DFT results

1. Sc$_{2}$VNi$_{9}$ (space group P4/mmm): r2SCAN + spin-orbit coupling magnetocrystalline anisotropy K 0.028 MJ/m³, MAE 0.013 meV per magnetic atom
2. Mn$_{2}$CoGe (space group P4/mmm): r2SCAN + spin-orbit coupling magnetocrystalline anisotropy K 0.052 MJ/m³, MAE 0.0058 meV per magnetic atom, anisotropy field B$_{a}$ 0.068 T, κ (magnetic hardness) 0.13, theoretical limit of the magnetic energy product (BH)_max 101 kJ/m³
3. Ni$_{4}$RhPt (space group P4/mmm): r2SCAN + spin-orbit coupling magnetocrystalline anisotropy K 0.92 MJ/m³, MAE 0.083 meV per magnetic atom, anisotropy field B$_{a}$ 3.2 T, κ (magnetic hardness) 1.49, theoretical limit of the magnetic energy product (BH)_max 104 kJ/m³
4. SrNi$_{2}$Rh$_{3}$ (space group P6/mmm): r2SCAN + spin-orbit coupling magnetocrystalline anisotropy K -0.034 MJ/m³, MAE -0.010 meV per magnetic atom
5. BaCoN3 (space group Cmcm): r2SCAN + spin-orbit coupling magnetocrystalline anisotropy K 0.17 MJ/m³, MAE 0.079 meV per magnetic atom
6. K$_{3}$RuO$_{4}$F (space group I4/mcm): r2SCAN + spin-orbit coupling magnetocrystalline anisotropy K 0.10 MJ/m³, MAE 0.099 meV per magnetic atom
7. Mn$_{2}$NiAuN (space group P4/mmm): r2SCAN + spin-orbit coupling magnetocrystalline anisotropy K 0.37 MJ/m³
8. Hf2Mn (space group C2/m): r2SCAN + spin-orbit coupling magnetocrystalline anisotropy K 2.84 MJ/m³, MAE 1.1 meV per magnetic atom